{"formula": "Ba3PCl3", "sg": "Pm-3m, no. 221", "xc": "PBEsol", "calculated smallest valence-to-conduction band gap at the same k-point [eV]": 0.808}
{"formula": "CsLiCdSe2", "sg": "I-4m2", "xc": "PBEsol", "V/N [Å³/atom]": 27}
{"formula": "CaMgSeS", "sg": "Amm2, no. 38", "xc": "SevenNet-0+D3(BJ) (machine-learned potential)", "maximum zone-centre vibrational frequency of the computational cell [1/cm]": 332.9}
{"formula": "VCoSi", "sg": "P6_3mc, no. 186", "xc": "TM", "remark": "doubtful: it includes the strain energy of another functional's geometry", "formation energy per atom [eV/atom]": -0.6}
{"formula": "SnGe3Si8", "sg": "P3m1, no. 156", "xc": "TASK", "calculated smallest valence-to-conduction band gap at the same k-point [eV]": 1.053}
{"formula": "In7P2As2Sb3", "sg": "I-4m2, no. 119", "xc": "PBEsol", "stiffness matrix element C44 [GPa]": 31.03, "Poisson's ratio (Voigt–Reuss–Hill average)": 0.299, "Vickers hardness (empirical model) [GPa]": 3.633, "speed of sound (longitudinal, polycrystalline) [km/s]": 3.917, "shear sound speed (polycrystalline) [km/s]": 2.098, "Debye temperature from elastic wave velocities [K]": 224.6}
{"formula": "CoNiHg2", "sg": "P4/mmm, no. 123", "xc": "HSE06", "V/N [Å³/atom]": 16}
{"formula": "CsRb2ReO4", "sg": "I-4, no. 82", "xc": "PBEsol", "Debye temperature from elastic wave velocities [K]": 178.9}